We ran DD-PBE0 on HSE06 geometries on a Be-on-Ga substitution next to a Fe-on-Ga substitution in GaN (charge 0, spin 3, about C1 symmetry, nucleus: N with 3 Ga at 1.94 Å, 3.83 Å from the atom with the most spin) (remark: a state with opposed spins is lower; not HSE06's ground state) and found that its isotropic ¹⁴N hyperfine coupling a is 4.58 MHz, its axial ¹⁴N hyperfine coupling b (A∥ = a + 2b) is 5.96 MHz, its quadrupole coupling eQVzz/h of ¹⁴N is 4.33 MHz and its net spin on the atom (in its Voronoi cell) is 0.774 electrons.